Ga-for-Mo substitution in a freestanding 2H-phase MoS2 monolayer | r2SCAN+rVV10 (remark: not checked against measurements) | formation energy when neutral (from solid Ga and bcc Mo) 4.75 eV
Sb-for-W substitution in a freestanding 2H-phase WS2 monolayer | rev-vdW-DF2 (remark: not checked against measurements) | formation energy when neutral (from solid Sb and bcc W) 5.74 eV
SH substituting for Se in freestanding monolayer 2H-WSe2 | DFT-HSE06 (remark: not checked against measurements) | formation energy when neutral (from α-S, H2 gas and solid Se) 1.10 eV